DFT results

NbNiAs (Pnma), (100) surface, 12.5 Å film / DFT-r2SCAN / calculated band gap: 0.00 eV
CoCuCrS4 (No. 16) / r2SCAN+rVV10 (remark: doubtful) / heat of formation: -0.54 eV atom⁻¹
CsCrTe2 (No. 166) / DFT-r2SCAN / highest spin magnetic moment among all atomic sites: 3.418 μB
BaGa2Se4 (No. 66) / AM05 / calculated width of the largest electronic gap close to EF: 1.905 eV / calculated energy separation between the highest filled and lowest empty states: 1.905 eV
Pd2ZnSi2 (C2/m) / DFT (LDA) / DOS near EF (about ±0.4 eV): 0.309 states/eV per atom
(001)-oriented IrNiSi surface (No. 129), slab thickness = 11.9 Å / PBEsol+DMFT / largest persistent d-electron local moment in the paramagnet: 0.087 μB / maximum instantaneous local moment of a d shell: 0.994 μB / quasiparticle mass renormalization: 1.155
Y6UO12 (R-3), S substituting for O (4-fold site), 1 in 24 / OFR2 (remark: doubtful: it includes the strain energy of another functional's geometry) / substitutional energy: 4.03 eV
SrAuF4 (No. 140), neutral vacancy on the strontium sublattice, 24-atom simulation cell / r2SCAN+SOC / DOS near EF (about ±0.4 eV): 0.456 states/eV per atom
NiAgIn4 (P4/mmm), neutral Ni vacancy, 24-atom cell / DFT-PBEsol / DOS near EF (about ±0.4 eV): 0.413 states/eV per atom
monoclinic zirconium(IV) oxide, zirconium-site gold, 1-in-8 replacement / r2SCAN+D3(BJ) / substitutional energy: 12.97 eV
Ti5Co6Ni (C2/m), neutral Co vacancy (next to 5 Co, 2 Ni and 6 Ti), 24-atom cell, from the pure elements / DFT-PBEsol / defect formation enthalpy ΔHf: 0.84 eV
delafossite copper(I) gallium oxide (No. 166) / DFT-PBEsol / unit-cell parameter a: 2.970 Å / unit-cell parameter c: 17.11 Å; vs measured: a = 2.98 Å (delafossite)